DFT results

r²SCAN+SOC predicts that Sc3VO4Cl4 [Fmm2] has a largest local magnetic moment (spin contribution) of 1.844 Bohr magnetons and a largest single-atom μ_orb (magnitude) of 0.023 Bohr magnetons.